compound & symmetry & system & theory & average volume per atom [Å³ per atom] \\
\hline
ZrPtS4 & P2/m & (100) in-plane biaxial strain of -3% & rev-vdW-DF2 & 19.6 \\
Pb4S2SeTe & Pmmm & - & SevenNet-0 (machine-learned potential) & 30.0 \\